## MgZnO2 (Pmc21) with 6.25% of the Zn sites occupied by Hf (1.3×10²¹ cm⁻³), chemically ordered alloy, periodic neutral impurities, r2SCAN lattice of the undoped host, spin-orbit coupling neglected
HSE06 on r2SCAN geometries results
remark: not checked against measurements
calculated average energy of the dopant-induced band in the gap above E_v: 3.52 eV
calculated lower edge of the in-gap impurity band relative to the VBM: 3.12 eV
calculated upper edge of the dopant-induced band in the gap with respect to the valence-band maximum: 3.62 eV
fractional occupation of the impurity band in the band gap: 100 %
Hf character of the in-gap impurity band: 3 %
projection of the in-gap impurity band onto the atoms adjacent to Hf: 2 %

## β-Ga2O3 (C2/m) with La on 1.67% of the Ga sites (6.3×10²⁰ cm⁻³), periodic array of neutral dopants, site beside 6 O, at the undoped r2SCAN lattice, no spin-orbit coupling
LAK on r2SCAN geometries results
remark: not checked against measurements
calculated average energy of the dopant-induced band in the gap above E_v: 0.08 eV
calculated lower edge of the in-gap impurity band relative to the VBM: 0.07 eV
calculated upper edge of the dopant-induced band in the gap with respect to the valence-band maximum: 0.10 eV
fractional occupation of the impurity band in the band gap: 100 %
La character of the in-gap impurity band: 6 %
projection of the in-gap impurity band onto the atoms adjacent to La: 45 %

## R3m InGaZnO4 with Sb substituted for 6.25% of the Ga atoms (7.7×10²⁰ cm⁻³), Ga and Zn in different layers, q = 0 dopant with periodic images, r2SCAN lattice of the undoped host, site point group 3m, no SOC
DFT-r2SCAN results
remark: not checked against measurements; another form is close in energy, and other methods may prefer it
calculated average energy of the dopant-induced band in the gap above E_v: 1.57 eV
calculated lower edge of the in-gap impurity band relative to the VBM: 1.20 eV
calculated upper edge of the dopant-induced band in the gap with respect to the valence-band maximum: 1.65 eV
fractional occupation of the impurity band in the band gap: 100 %
Sb character of the in-gap impurity band: 28 %
projection of the in-gap impurity band onto the atoms adjacent to Sb: 44 %

## Mo-site-doped 2H-MoTe2 (P63/mmc) with an atomic ratio Os/(Mo + Os) of 4.17% (5.4×10²⁰ cm⁻³), 3D bulk layered phase, charge-neutral ordered dopants, undoped r2SCAN+rVV10 cell, mm2 dopant site, no spin-orbit
LAK on r2SCAN+rVV10 geometries results
remark: not checked against measurements
calculated average energy of the dopant-induced band in the gap above E_v: 0.37 eV
calculated lower edge of the in-gap impurity band relative to the VBM: 0.26 eV
calculated upper edge of the dopant-induced band in the gap with respect to the valence-band maximum: 0.44 eV
fractional occupation of the impurity band in the band gap: 100 %
Os character of the in-gap impurity band: 15 %
projection of the in-gap impurity band onto the atoms adjacent to Os: 8 %

## SiGe (F-43m) with Se on 6.25% of the Si sites (1.5×10²¹ cm⁻³), ordered alloy, periodic array of neutral dopants, at the undoped r2SCAN lattice, site symmetry -43m, no spin-orbit coupling
LAK on r2SCAN geometries results
remark: not checked against measurements; its carriers are neither clearly free nor bound
calculated average energy of the dopant-induced band in the gap above E_v: 1.06 eV
calculated lower edge of the in-gap impurity band relative to the VBM: 0.56 eV
calculated upper edge of the dopant-induced band in the gap with respect to the valence-band maximum: 1.25 eV
fractional occupation of the impurity band in the band gap: 99 %
Se character of the in-gap impurity band: 13 %
projection of the in-gap impurity band onto the atoms adjacent to Se: 45 %

## Se-site-doped 2H-MoSe2 (P63/mmc) with an atomic ratio Ge/(Se + Ge) of 2.08% (6.7×10²⁰ cm⁻³), layered bulk crystal, periodic neutral dopants, pristine r2SCAN+rVV10 cell, no SOC
TASK on r2SCAN+rVV10 geometries results
remark: not checked against measurements
calculated average energy of the dopant-induced band in the gap above E_v: 0.61 eV
calculated lower edge of the in-gap impurity band relative to the VBM: 0.55 eV
calculated upper edge of the dopant-induced band in the gap with respect to the valence-band maximum: 0.72 eV
fractional occupation of the impurity band in the band gap: 0.0 %
Ge character of the in-gap impurity band: 29 %
projection of the in-gap impurity band onto the atoms adjacent to Ge: 28 %

## Ge (Fd-3m) with O on 1.56% of the Ge sites (6.8×10²⁰ cm⁻³), periodic array of neutral dopants, at the undoped r2SCAN lattice, site symmetry mm2, no spin-orbit coupling, conduction band edge taken at L
DFT-r2SCAN results
remark: not checked against measurements; another form is close in energy, and other methods may prefer it; its carriers are neither clearly free nor bound; the valence band edge is ill-defined
calculated average energy of the dopant-induced band in the gap above E_v: 0.12 eV
calculated lower edge of the in-gap impurity band relative to the VBM: -0.17 eV
calculated upper edge of the dopant-induced band in the gap with respect to the valence-band maximum: 0.42 eV
fractional occupation of the impurity band in the band gap: 3 %
O character of the in-gap impurity band: 3 %
projection of the in-gap impurity band onto the atoms adjacent to O: 36 %